Simulation summary

GGA-PBE predicts that the (100) face of FeNiKAs$_{2}$ in I$\bar{4}$m2, tetragonal (d$_{slab}$ = 7.6 Å) (remark: doubtful) has a vacuum work function of 3.83 eV.
DFT-LDA gives the (11$\bar{2}$0) face of AgSrAs in P6$_{3}$/mmc, hexagonal (d$_{slab}$ = 4.4 Å) an electron affinity (EA) of 3.47 eV.
r²SCAN predicts that a P-for-Te substitution ($\mathrm{P_{Te}}$) in a sheet of platinum ditelluride (12.5% P doping) (remark: doubtful) has an electron affinity (EA) of 4.70 eV.
RPBE predicts that the (111) face of fluorite-type platinum dialuminide in Fm$\bar{3}$m, cubic (d$_{slab}$ = 17.0 Å) has a density of electronic states g(E) within roughly 0.2 eV on either side of the Fermi level of 0.415 states/eV per atom.
rSCAN predicts that TiCrP in P-62m has a density of electronic states g(E) within roughly 0.4 eV on either side of the Fermi level of 0.603 states/eV per atom.
GGA-PBE gives Fe4B3 in C2/c a closest atom–atom distance of 1.825 angstrom.
GGA-PBEsol gives a film with its surfaces parallel to the (100) planes of WTaGe$_{2}$Si$_{2}$ (around 8 Å in thickness, indices relative to the ordered structure's axes, outermost Ge exchanged for Pt) a density of electronic states g(E) within roughly 0.2 eV on either side of the Fermi level of 0.670 states/eV per atom.
MACE-MPA-0 (machine-learned potential) predicts that Ga$_{2}$InScO$_{6}$ in R3, rhombohedral has an atomic volume of 11.2 Å³ per atom.
GGA-PBE gives the (001) face of FeTeS in P2$_{1}$/c, monoclinic (d$_{slab}$ = 8.9 Å) (remark: doubtful) a mean distance to the closest neighbouring atom of 2.293 angstrom, a slab thickness between the outermost nuclei of 8.128 angstrom and a closest atom–atom distance of 2.124 angstrom.
MACE-MPA-0+D3(BJ) (machine-learned potential) gives a neutral Bi vacancy defect ($\mathrm{Vac_{Bi}}$) in bismuth oxyselenide in I4/mmm, tetragonal (25-atom host supercell, chemical potentials taken from the elemental phases) an E$_{form}$ of 4.35 eV.
GGA-PBEsol gives the (100) face of Sn$_{4}$CuAu$_{3}$ in C2/m, monoclinic (d$_{slab}$ = 16.1 Å) a surface energy γ of 1.03 J/m^2.
GGA-PBEsol predicts that the (110) surface of TiNiCuZn in P4mm (6.5 Å film) has a density of electronic states g(E) within roughly 0.2 eV on either side of the Fermi level of 0.754 states/eV per atom.
r²SCAN predicts that a neutral Ta-on-Al antisite ($\mathrm{Ta_{Al}}$) (site 2 of 3) in ordered Ta$_{0.5}$Nb$_{0.5}$Al$_{3}$ in Cmmm, orthorhombic (32-atom host supercell, chemical potentials taken from the elemental phases) has an E$_{form}$ of 1.76 eV.
GGA-PBE gives a Mo-for-Zr substitution ($\mathrm{Mo_{Zr}}$) in Ti$_{2}$ZrN$_{3}$ in C2/m, monoclinic (sublattice concentration 1/5) a density of electronic states g(E) within roughly 0.4 eV on either side of the Fermi level of 0.428 states/eV per atom.
GGA-PBEsol gives the (110) face of cobalt in Fm$\bar{3}$m, cubic (d$_{slab}$ = 4.9 Å) a magnetization M of 1.69 Bohr magnetons per atom.
PBEsol+D3 gives Mg3ZnGe2Si2N8 in P1 a hole effective mass (harmonic mean over directions) of 1.310 mₑ.